HSEsol+SOC run on Sn₄CGe₃ (P-4m2, #115) finished: near-Fermi-level density of states (DOS, window half-width ≈ 0.2 eV) = 0.048 states/eV per atom
r2SCAN+SOC run on Lu2In (P63/mmc) finished: near-Fermi-level density of states (DOS, window half-width ≈ 0.2 eV) = 1.022 states/eV per atom
r2SCAN run on Hf₂Ta₂C₃N (Pmmm, #47) finished: near-Fermi-level density of states (DOS, window half-width ≈ 0.2 eV) = 0.212 states/eV per atom
r2SCAN run on cobalt monosilicide (CoSi) (Immm, #71), with the lattice vectors of RuSi finished: near-Fermi-level density of states (DOS, window half-width ≈ 0.2 eV) = 0.506 states/eV per atom, ⟨v_F⟩ = 3.555 10⁵ m/s, spin polarization ratio near the Fermi energy = -28.00 %, largest atomic spin magnetic moment = 0.726 μ_B